| Compound | Case | Method | Remark | Stiffened longitudinal acoustic velocity along c [km/s] |
|---|---|---|---|---|
| wurtzite GaN alloyed with Mg and Nb at 4.17% and 2.08% of the cation sites, respectively | cell and ions relaxed to zero stress, single Ga$_{45}$Mg$_2$NbN$_{48}$ SQS cell | DFT (PBEsol) | not checked against measurements | 7.80 |
| wurtzite Al$_{0.83}$Sc$_{0.17}$N with 2.08% Lu on the cation sublattice | cell and ions relaxed to zero stress, single Al$_{39}$Sc$_8$LuN$_{48}$ SQS cell | DFT (PBEsol) | - | 9.16 |